First-principles data

Pt7ZnGe2 in I4/mmm, (001) surface by the study of adsorption in BEEF-vdW (on RPBE's structures) → BEEF-vdW error estimate for E_ads(H) 0.12 eV, Bayesian error estimate for the OOH adsorption energy (BEEF-vdW) 0.24 eV, standard deviation of E_ads(H) − E_ads(OOH) over the BEEF-vdW ensemble 0.25 eV